Calculated properties

At the ωB97M-V/SMD//B3LYP-D4 level, the breaking of the Si-O bond by H2O attack on Si(CH3)2F-OSiH3 (a molecular model of low-k organosilicate) in aqueous media (+3 explicit H2O, pure H2O, associative) (remark: this method missed its lab check) shows a Gibbs energy barrier at 25 °C (largest rise from the reactants or any minimum reached first) of 94.8 kJ/mol and a log10 of the Eyring rate per bond in s⁻¹ (25 °C, in pure water) of -3.8.